RPBE + transition-state theory with r2SCAN vibrations predicts that Ni3Si [Pm-3m] (Si excess of 0.2 at.%) (remark: the same calculation in r2SCAN missed its lab check on diffusion in compounds; uses lower magnetic states in which it wasn't relaxed) has a -d ln D/d(1/kBT) at 300 °C, D being the net-transport (not tracer) diffusivity of Ni of 2.02 eV, a log₁₀ of the Ni diffusivity for net mass transport (not the tracer diffusivity) in cm²/s at 100 °C of -28.7, a log₁₀ of the Ni diffusivity for net mass transport (not the tracer diffusivity) in cm²/s at 300 °C of -19.2 and a log₁₀ of the Ni diffusivity for net mass transport (not the tracer diffusivity) in cm²/s at 400 °C of -16.6. LAK gives La in place of Hf in the a-HfO2 stack between TiN(001) electrodes, with an added 5.2 O/nm² (N = 8.6×10¹³ cm⁻², a-HfO2 site coordinated to 7 O, 5.8 Å from the electrode's outermost plane at interface 1) (remark: one site in one model; includes a wider rearrangement of the stack; not checked against measurements) an E_form at the electrode EF vs. dhcp La and hcp Hf of 1.89 eV. PBEsol + dilute-defect thermodynamics predicts that Ru vacancy in Ru2Al3 [I4/mmm] (remark: not checked against measurements) has a low-T effective defect formation energy, E_f^eff, for the on-stoichiometry crystal of 2.02 eV. r2SCAN+rVV10//rev-vdW-DF2 gives formation of cyclo[C(CHC)CCHCHCH]* and H* from cyclo[C(CHCH)CCHCHCH]* on the Rh(211) facet (remark: the same calculation in rev-vdW-DF2 missed its lab check; the slab's lower magnetic state isn't used) an activation barrier relative to the adsorbed reactant of 0.60 eV.